Simulation summary

DD-PBE0 on HSE06 geometries predicts that Hf on Al's site next to a vacancy of O in alpha-Al2O3 in R-3c (charge -2, spin 1/2, about C1 symmetry, nucleus: O with 4 Al at 1.88 to 1.93 Å, 3.38 Å from the atom with the most spin) (remark: the sign means little, as η is near 1) has a ¹⁷O C_Q of 2.11 MHz.

r2SCAN on HSE06 geometries gives Cd on Zr's site in monoclinic ZrO2 in P21/c (charge -1, spin 1/2, about C1 symmetry, nucleus: O with 3 Zr at 2.14 to 2.24 Å and 1 Cd at 2.34 Å, 2.68 Å from the atom with the most spin) (remark: this charge is never the stable one) a ¹⁷O C_Q of -1.02 MHz and a net unpaired spin inside the atomic Voronoi polyhedron of 0.035 electrons.

r2SCAN on HSE06 geometries predicts that Sc_Hf–Ti_Hf in baddeleyite-type hafnium oxide (charge 0, spin 1/2, about C1 symmetry, nucleus: O with 2 Hf at 2.15 to 2.23 Å and 1 Sc at 2.19 Å, with the most spin) (remark: a lower, rearranged state exists) has a ¹⁷O C_Q of -11.5 MHz and a net unpaired spin inside the atomic Voronoi polyhedron of 0.670 electrons.